Ga substituting for Mg in MgVO3 (Cmcm) (1 in 6) was studied in mBEEF (remark: doubtful: it includes the strain energy of another functional's geometry), where its substitution energy E_sub equals 3.5 eV.
Within r2SCAN, the point defect Ni_Co (11-fold site) in Co5Ge3Mn (P63/mcm, no. 193) (1 of 20 replaced) (remark: not the ground state; doubtful: the cells may differ in a second way, such as a distortion that only some of them made, so their differences needn't come from the stated change) is found to have a substitution energy E_sub of -0.7 eV.
The point defect Cl_S (3-fold site) in Hf5S8 (R-3m, no. 166) (1 of 16 replaced) was studied in MACE-MPA-0 (machine-learned potential), where its substitution energy E_sub equals 0.1 eV.
The point defect Ge_Al in AlCu4Ti3 (Pmm2, no. 25) (1 of 4 replaced) was studied in OFR2 (remark: doubtful: it includes the strain energy of another functional's geometry), where its substitution energy E_sub equals 0.1 eV.
Within r²SCAN+rVV10, the point defect Ga_Sn (next to 3 S and 3 Te) in Pb4S3Sn2Te3 (P3m1, no. 156) (1 of 6 replaced) is found to have a substitution energy E_sub of 0.6 eV.
The point defect In_Ge in GeLa2NiO6 (C2/m, no. 12) (1 of 4 replaced) was studied in PBEsol (remark: not the ground state), where its substitution energy E_sub equals 1.9 eV.
Within r2SCAN, vanadium on the Ti site in cubic Al3Ti (1 of 8 replaced) is found to have a substitution energy E_sub of 1.0 eV.
Cu substituting for Au in Ti4AuC2As (P-6m2) (1 in 4) was studied in HSE06 (remark: doubtful: it includes the strain energy of another functional's geometry), where its substitution energy E_sub equals 0.9 eV.
Pt substituting for Au in Zr2AuAl2 (P4/mbm) (1 in 8) was studied in r²SCAN+SOC, where its substitution energy E_sub equals -1.0 eV.
Within r²SCAN+SOC, the point defect Cd_Pd in GeLaPd2 (Pnma, no. 62) (1 of 16 replaced) (remark: doubtful: it includes the strain energy of another functional's geometry) is found to have a substitution energy E_sub of 1.4 eV.
Within PET-OMat-S (machine-learned potential), Sn substituting for As in RbK2Cu3As2 (R-3m) (1 in 8) is found to have a substitution energy E_sub of 1.7 eV.
Within HSE06, the point defect B_Ga in AlGaIn2Sb4 (P-4m2, no. 115) (1 of 4 replaced) (remark: doubtful: it includes the strain energy of another functional's geometry) is found to have a substitution energy E_sub of 2.3 eV.
Within r²SCAN+SOC, Mo substituting for Zr (13-fold site) in Co2Zr3Si4 (C2/m) (1 in 9) is found to have a substitution energy E_sub of 1.6 eV.
The point defect Ta_Te in O3Te (P6322, no. 182) (1 of 12 replaced) was studied in LDA (remark: doubtful: it includes the strain energy of another functional's geometry), where its substitution energy E_sub equals -5.4 eV.
The point defect Al_Zn (site 3 of 3) in PdSr4Zn3 (Pmm2, no. 25) (1 of 12 replaced) was studied in SevenNet-l3i5 (machine-learned potential), where its substitution energy E_sub equals 0.1 eV.
Within r2SCAN, the point defect P_Ge in CGeSi12 (R3m, no. 160) (1 of 4 replaced) is found to have a substitution energy E_sub of 0.0 eV.